- trigonal HfTi3Zn8 (No. 156): r²SCAN average Bader charge of Hf 1.19 e, average Bader charge of Ti 1.08 e, average Bader charge of Zn -0.55 e
- NiAu2ScO6 (C2/c): r2SCAN+U average Bader charge of Ni 1.38 e, average Bader charge of Au 1.26 e, average Bader charge of Sc 2.13 e, average Bader charge of O -1.00 e
- tetragonal FrYSe4 (No. 125): r2SCAN+rVV10 average Bader charge of Fr 0.80 e, average Bader charge of Y 1.93 e, average Bader charge of Se -0.68 e
- tetragonal MnFe3Rh4 (No. 123): r²SCAN average Bader charge of Mn 0.80 e, average Bader charge of Fe 0.69 e, average Bader charge of Rh -0.72 e